We ran r2SCAN with HSE06 band edges on N on O's site in Al2Si2O7 (space group C2/c) (site 8f at 0.22 0.27 0.37) (remark: further charges may be stable) and found that its transition level ε(0/−) measured from the VBM is 2.98 eV and its transition level ε(0/−) measured down from the CBM is 4.21 eV. When a random mixed crystal of Ru$_{0.25}$Ti$_{0.75}$O$_{2}$ (space group No. 136) is calculated with r2SCAN meta-GGA, the formation enthalpy is -2.76 eV atom⁻¹. We ran r2SCAN+rVV10 with HSE06 band edges on O$_{\mathrm{Se}}$ in monoclinic bismuth selenide (Bi$_{2}$Se$_{3}$) (space group No. 12) (site 4i at 0.17 0 0.14, in the growth that favours it most) and found that its defect formation enthalpy with the Fermi energy at midgap is 0.93 eV. We ran HSE06 hybrid DFT on a (001)-oriented surface of orthorhombic ordered Sb$_{2}$Se$_{1.5}$S$_{1.5}$ (space group No. 26) (terminated by S over Sb, from the bulk band edges) and found that its electron affinity (EA) is 4.31 eV. When the (101) surface of Cd2SnGeP4 (space group I-4) (ending in half a plane of P over Cd, from the bulk band edges) is calculated with HSE06 hybrid DFT, the ionization potential is 5.65 eV. When the (110) surface of VO2 (space group P4/ncc) (ending in 2 O over VO) is calculated with r2SCAN+U, the outward shift δz of outer O atoms with respect to mid-slab is 0.01 angstrom. We ran r2SCAN meta-GGA on a (101)-oriented surface of tetragonal Rh$_{2}$CoSn (space group No. 139) (terminated by Sn over Rh) and found that its electron work function is 4.47 eV. When Al on Zn's site next to Sn on In's site in InGaZnO4 (space group P2/m) (an ordered alloy) is calculated with r2SCAN meta-GGA, the complex binding energy (> 0 is attractive) for Al$_{\mathrm{Zn}}^{•}$ + Sn$_{\mathrm{In}}^{•}$ -> (Al$_{\mathrm{Zn}}$–Sn$_{\mathrm{In}}$)$^{••}$ is -0.32 eV. When a (0001)-oriented surface of hexagonal Ag$_{3}$F$_{4}$ (space group No. 176) (terminated by Ag$_{3}$F$_{4}$ over Ag$_{3}$F$_{4}$) is calculated with r2SCAN meta-GGA, the surface energy per unit area is 0.35 J/m^2. We ran r2SCAN meta-GGA on a (100)-oriented surface of tetragonal La$_{5}$Si$_{4}$ (space group No. 92) (terminated by Si over LaSi) and found that its outward shift δz of outer Si atoms with respect to mid-slab is -0.36 angstrom. When Fe$_{\mathrm{i}}$ diffusion in zinc-blende boron nitride (neutral, unpaired electrons: 2) is calculated with CCSD(T) embedded in RPA+ (remark: this method missed its lab check), the migration energy E$_{m}$ for 3D transport is 1.03 eV. We ran HSE06 hybrid DFT on the (0001) surface of TlBe2(BO3)F2 (space group R32) (ending in half a plane of Tl over F, from the bulk band edges) and found that its ionization potential is 6.58 eV. We ran r2SCAN meta-GGA on a (100)-oriented surface of orthorhombic VIrSi (space group No. 62) (terminated by V over Ir) and found that its atom-projected moment m of the V atoms closest to the surface is 2.22 μB. When Mg on La's site in BaLaAgSe2S (space group Cmcm) is calculated with r2SCAN+rVV10 with HSE06 band edges (remark: further charges may be stable), the transition level ε(0/−) measured from the VBM is 0.36 eV and the transition level ε(0/−) measured down from the CBM is 1.95 eV. We ran HSE06 hybrid DFT on a (110)-oriented surface of monoclinic ordered AgInSe$_{0.5}$S$_{1.5}$ (space group No. 5) (terminated by Ag over S, from the bulk band edges) and found that its ionization potential is 6.01 eV. When Li$_{\mathrm{Cd}}$ in orthorhombic rubidium cadmium chloride (RbCdCl$_{3}$) (space group No. 62) is calculated with r2SCAN+rVV10 with HSE06 band edges, the unpaired-spin count for q = +1 is 0.00, the unpaired-spin count for q = 0 is 1 and the unpaired-spin count for q = -1 is 0.00. Experiment gives GeTe (R3m) a formation enthalpy of -32.64 kJ/mol, or -0.16912 eV/atom (298 K). We ran r2SCAN+rVV10 on orthorhombic germanium telluride (GeTe) (space group No. 62) and found that its formation enthalpy is -0.01 eV atom⁻¹. We ran r2SCAN+rVV10 with HSE06 band edges on Ca on Y's site in LiCaYBr6 (space group P-31c) (remark: further charges may be stable) and found that its transition level ε(0/−) measured from the VBM is 1.35 eV and its transition level ε(0/−) measured down from the CBM is 3.86 eV. When a (111)-oriented surface of cubic MgHfRhIr (space group No. 216) (terminated by a half layer of Rh over Hf) is calculated with r2SCAN meta-GGA, the electron work function is 3.85 eV. We ran r2SCAN+rVV10 with HSE06 band edges on vanadium on the Mg site in monoclinic AgMgGaSe$_{3}$ (space group No. 8) and found that its luminescence band width at 300 K for capture of a hole by the defect with charge 0 is 0.31 eV. When N$_{\mathrm{S}}$ in monoclinic Cu$_{2}$SiS$_{3}$ (space group No. 9) (site 4a at 0.39 0.08 0.14) is calculated with r2SCAN with HSE06 band edges, the transition level ε(0/−) measured from the VBM is 0.13 eV and the transition level ε(0/−) measured down from the CBM is 2.33 eV. We ran r2SCAN meta-GGA on neutral v$_{\mathrm{O}}$ in copper molybdate-III (space group No. 2) (site 2i at 0.28 0.95 0.91, O-rich) and found that its unrelaxed formation energy E$_{f}$ is 4.17 eV. When Sb on Se's site in δ-GaSe (space group P63mc) (site 2b at 1/3 2/3 0.61) is calculated with r2SCAN+rVV10 with HSE06 band edges, the unpaired-spin count for q = 0 is 1 and the unpaired-spin count for q = -1 is 0.00. We ran r2SCAN+rVV10 with HSE06 band edges on F$_{\mathrm{Se}}$ in monoclinic aluminum selenide (Al$_{2}$Se$_{3}$) (space group No. 9) (site 4a at 0.14 0.42 0.36) (remark: further charges may be stable) and found that its transition level ε(+/−) measured from the VBM is 2.07 eV and its transition level ε(+/−) measured down from the CBM is 0.90 eV.